Calculations on Al on Mg's site in MgBeSn2As4 (space group I-4) (in the growth that favours it most) with r2SCAN+rVV10 with HSE06 band edges yield a defect formation enthalpy with the Fermi energy at midgap of 0.01 eV.